DFT results

crystal, symmetry, theory, formation enthalpy [eV atom⁻¹]
monoclinic Al4AuCu5Ga2O12, "P2/m, no. 10", r2SCAN meta-GGA, -1.99
monoclinic ClH2LaS2, "P21/m, no. 11", r²SCAN+rVV10, -1.46